At the rev-vdW-DF2 level, Ru(CH2CHCHCH2)(PhEt) adsorbed on Ru(10-15) precovered with 5.9 O per nm² (1.69 nm² cell, PhEt: ethylbenzene) (remark: the layer rearranges into a higher form than its reference, and a lower one may exist; the search may have missed a lower arrangement of the layer) shows a shortest bond from adsorbate Ru to surface Ru of 2.64 Å, a shortest bond from adsorbate C to surface Ru of 2.16 Å, a longest C-C bond length within the adsorbate of 1.54 Å and a longest Ru-C bond length within the adsorbate of 2.31 Å.